Simulation summary

Calculations on Rb2Li2SnO4 (P-1, No. 2) with r²SCAN yield a density of 4.16 g/cm³, an energy above competing phases of 27 meV/atom and a cohesive energy of 3.96 eV/atom.